GeSi4C4Sn (space group Cm, #8), substitutional gallium impurity at the germanium site, 1 in 5 | DFT (LDA) | DOS within ~0.4 eV of EF: 0.095 states/eV per atom
BiY2O2 (space group I4/mmm, #139), substitutional arsenic impurity at the bismuth site, 1 in 5 | DFT-r2SCAN | DOS within ~0.4 eV of EF: 0.139 states/eV per atom
dititanium carbide (space group I41/amd, #141), substitutional antimony impurity at the titanium site, 1 in 16 | DFT-r2SCAN | DOS within ~0.4 eV of EF: 0.554 states/eV per atom
quadruple perovskite Cu3Fe4LaO12, neutral oxygen vacancy, 40-atom cell | DFT-PBEsol | DOS within ~0.4 eV of EF: 0.597 states/eV per atom | spin polarization near the Fermi level: -23.63 % | total magnetic moment per cell: 20.11 μ_B | largest local spin magnetic moment μ_spin: 2.468 μ_B
L12 Co3V, substitutional germanium impurity at the cobalt site, 1 in 24 | DFT-r2SCAN | DOS within ~0.4 eV of EF: 0.764 states/eV per atom
VNb3Ta4C8 (space group P2/m, #10), neutral oxygen interstitial defect, 32-atom cell | SCAN+rVV10 | DOS within ~0.4 eV of EF: 0.332 states/eV per atom
ZnSnGe2O6 (space group R3, #146), neutral zinc vacancy, 40-atom cell | r2SCAN+D3(BJ)-ATM | DOS within ~0.4 eV of EF: 0.091 states/eV per atom
RuB (space group P-6m2), Zn substituting for Ru, 25% Zn | rev-vdW-DF2 | DOS within ~0.4 eV of EF: 0.274 states/eV per atom